Simulation summary

## PdTa2S6 (No. 12)
rVV10 results
density of electronic states g(E) within roughly 0.4 eV on either side of the Fermi level: 0.131 states/eV per atom